Simulation summary

clean ruthenium (0001) surface, reaction EtSH → C2H5S* + H* (by C-H scission; EtSH = ethanethiol), cell footprint 1.01 nm², gas pressure set to 10 Pa | transition-state theory on optB88-vdW//r2SCAN+rVV10 (remark: r2SCAN+rVV10 missed its lab check on sticking probabilities; a lower path may exist; with estimated vibrations) | log10 of the rate constant of the reaction from the adsorbed state in s⁻¹ (250 °C): 6.6
bare W(110), reaction Hf(NEtMe)4 → Hf(NEtMe)3* + NEtMe* (Hf(NEtMe)4 = tetrakis(ethylmethylamido)hafnium), 1.13 nm² cell, gas at 10 Pa | transition-state theory on rev-vdW-DF2//r2SCAN+rVV10 (remark: this method missed its lab check on sticking probabilities; crowded by its periodic images; with estimated vibrations) | log10 of the rate constant of the reaction from the adsorbed state in s⁻¹ (250 °C): 7.8
amorphous Al2O3 with 7.2 OH per nm², reaction O-H* + MoF6 → O-MoF5* + HF at a full inhibitor layer of ethanol (bound by EtOH + OH* → C2H5O* + H2O; 5.4 per nm²), 1.11 nm² cell, gas at 10 Pa | transition-state theory on rev-vdW-DF2//r2SCAN+rVV10 (remark: not checked against measurements; from a constrained structure, not a true saddle; one patch of a glass that a learned potential made; the slab has a lower form; with estimated vibrations) | log10 of the rate constant of the reaction from the adsorbed state in s⁻¹ (400 °C): 8.8
amorphous SiO2 with 4.1 OH/nm², reaction O-H* + Hf(MeCp)2Me(OMe) → O-Hf(MeCp)2(OMe)* + CH4 (Hf(MeCp)2Me(OMe) = methoxo(methyl)bis(methylcyclopentadienyl)hafnium) at a full inhibitor layer of trimethoxy(propyl)silane (bound by Si(nPr)(OMe)3 + H* → SiC5H13O2* + CH4O; 2.8 per nm²), less one molecule per cell,, cell footprint 1.45 nm², gas pressure set to 10 Pa | transition-state theory on rev-vdW-DF2//r2SCAN+rVV10 (remark: not checked against measurements; an unconfirmed saddle; one patch of a glass that a learned potential made; the slab has a lower form; with estimated vibrations) | log10 of the rate constant of the reaction from the adsorbed state in s⁻¹ (250 °C): 1.5
amorphous HfO2 with 6.7 OH per nm², reaction [C2H3O2]* + Hf(OtBu)4 → OtBu* + [C2H3O2]Hf(OtBu)3* (Hf(OtBu)4 = tetrakis(tert-butoxo)hafnium) at a full inhibitor layer of acetic acid (bound by AcOH + OH* → C2H3O2* + H2O; 6.7 per nm²), less one molecule per cell,, 1.19 nm² cell, gas at 10 Pa | transition-state theory on rev-vdW-DF2//r2SCAN+rVV10 (remark: not checked against measurements; crowded by its periodic images; from a constrained structure, not a true saddle; one patch of a glass that a learned potential made; other bonds change too; with estimated vibrations) | log10 of the rate constant of the reaction from the adsorbed state in s⁻¹ (250 °C): -7.0
clean TiN(100), reaction [C2H3O2]* + Ru(PhEt)(Et-chd) → [C2H3O2]Ru(PhEt)* + Et-chd (Ru(PhEt)(Et-chd) = (1-ethyl-1,4-cyclohexadiene)(ethylbenzene)ruthenium) at a full inhibitor layer of acetic acid (bound by AcOH → C2H3O2* + ½ H2; 5.6 per nm²), cell footprint 1.78 nm², gas pressure set to 10 Pa | transition-state theory on optB88-vdW//r2SCAN+rVV10 (remark: not checked against measurements; from a constrained structure, not a true saddle; its electronic state is in doubt; with estimated vibrations) | log10 of the rate constant of the reaction from the adsorbed state in s⁻¹ (250 °C): -35.1
H/Si(100)-(2×1) at one H per dimer atom, reaction Si-H* + Hf(MeCp)2Me(OMe) → Si-Hf(MeCp)2Me* + MeOH (Hf(MeCp)2Me(OMe) = methoxo(methyl)bis(methylcyclopentadienyl)hafnium), cell footprint 1.18 nm², gas pressure set to 10 Pa | transition-state theory on HSE06-D3(BJ)//r2SCAN+rVV10 (remark: r2SCAN+rVV10 missed its lab check on sticking probabilities; a lower path may exist; the saddle may be that of another motion; with estimated vibrations) | log10 of the rate constant of the reaction from the adsorbed state in s⁻¹ (250 °C): -1.1
a-Si3N4 with 4.3 NH2/nm² and 4.3 NH/nm², reaction Ru(chd)(CO)3 → Ru(chd)(CO)2* + CO (Ru(chd)(CO)3 = tricarbonyl(1,3-cyclohexadiene)ruthenium) at a full inhibitor layer of acetylacetone (enol) (bound by Hacac + NH2* → C5H7O2* + NH3; 3.4 per nm²), cell footprint 1.16 nm², gas pressure set to 10 Pa | transition-state theory on rev-vdW-DF2//r2SCAN+rVV10 (remark: not checked against measurements; from a constrained structure, not a true saddle; its edge-sharing tetrahedra may be unusually reactive; one patch of a glass that a learned potential made; the slab has a lower form; with estimated vibrations) | log10 of the rate constant of the reaction from the adsorbed state in s⁻¹ (250 °C): -41.1
clean molybdenum (110) surface, reaction Mo(CO)6 → Mo(CO)5* + CO* at a full inhibitor layer of HCOOH (bound by HCOOH → CHO2* + ½ H2; 7.2 per nm²), cell footprint 1.54 nm², gas pressure set to 10 Pa | transition-state theory on optB88-vdW//r2SCAN+rVV10 (remark: not checked against measurements; the inhibitors move aside, over an unknown barrier; with estimated vibrations) | log10 of the rate constant of the reaction from the adsorbed state in s⁻¹ (250 °C): -21.0
a-TiO2 with 4.1 OH groups per nm² after chemisorption of Ru(DMBD)(CO)3 as Ru(DMBD)(CO)2* with loss of CO, reaction Ru(dmbd)(CO)2* + H2 → Ru(dmbd)(CO)(H2)* + CO, cell footprint 1.46 nm², gas pressure set to 10 Pa | transition-state theory on optB88-vdW//r2SCAN+rVV10 (remark: not checked against measurements; one patch of a glass that a learned potential made; the ligand could probably leave far faster unaided; with estimated vibrations) | log10 of the rate constant of the reaction from the adsorbed state in s⁻¹ (250 °C): -2.4
amorphous Si2N2O surface model with NH2, OH and NH groups at respective areal densities of 1.7, 3.4 and 3.4 nm⁻², reaction O-H* + Ru(EtCp)2 → O-Ru(EtCp)* + EtCpH (Ru(EtCp)2 = bis(ethylcyclopentadienyl)ruthenium), cell footprint 1.18 nm², gas pressure set to 10 Pa | transition-state theory on HSE06-D3(BJ)//r2SCAN+rVV10 (remark: r2SCAN+rVV10 missed its lab check on sticking probabilities; its edge-sharing tetrahedra may be unusually reactive; one patch of a glass that a learned potential made; the slab has a lower form) | log10 of the rate constant of the reaction from the adsorbed state in s⁻¹ (250 °C): -9.7
clean copper (111) surface, reaction AlMe2(OiPr) → AlMe(OiPr)* + Me* (AlMe2(OiPr) = isopropoxodimethylaluminium) at a full inhibitor layer of butanethiol (bound by BuSH → C4H9S* + ½ H2; 6.1 per nm²), cell footprint 1.48 nm², gas pressure set to 10 Pa | transition-state theory on rev-vdW-DF2//r2SCAN+rVV10 (remark: not checked against measurements; from a constrained structure, not a true saddle; the inhibitors move aside, over an unknown barrier; with estimated vibrations) | log10 of the rate constant of the reaction from the adsorbed state in s⁻¹ (250 °C): -34.2